disodium hexasulfide (NaS3) (P2_1/c, no. 14) / HSE06 / calculated E_gap: 1.38 eV
YLi2SbO (P4/mmm, no. 123) / HSE06 / calculated E_gap: 0.00 eV